Computed values

hexagonal gallium mononitride, Ca<sub>Ga</sub>–In<sub>Ga</sub> pair, charge +1, spin 1, about Cs symmetry, nucleus: Ga with 4 N at 1.93 to 1.96 Å, 1.96 Å from the atom with the most spin, mean of 2 alike
functional: HSE06
nuclear quadrupole coupling constant (NQCC) of gallium-69: 22.2 MHz
EFG asymmetry (V<sub>xx</sub> − V<sub>yy</sub>)/V<sub>zz</sub>: 0.16
Voronoi atomic spin population ρ: -0.008 electrons
local s-channel spin population (PAW-sphere projection): -0.006 electrons
PAW-sphere p spin population of the atom: -0.012 electrons
atomic d spin population ρ<sub>d</sub> (PAW sphere): 0.009 electrons

beta-Ga2O3 (C2/m), Li on Ga's site next to Zn on Ga's site, charge 0, spin 1/2, on the Ga site with 4 O at a mean 1.84 Å and the Ga site with 4 O at a mean 1.84 Å, about C1 symmetry, nucleus: Ga with 4 O at 1.82 to 1.87 Å, 1.87 Å from the atom with the most spin
functional: HSE06
nuclear quadrupole coupling constant (NQCC) of gallium-69: -18.1 MHz
EFG asymmetry (V<sub>xx</sub> − V<sub>yy</sub>)/V<sub>zz</sub>: 0.39
Voronoi atomic spin population ρ: -0.006 electrons
local s-channel spin population (PAW-sphere projection): -0.004 electrons
PAW-sphere p spin population of the atom: -0.008 electrons
atomic d spin population ρ<sub>d</sub> (PAW sphere): 0.004 electrons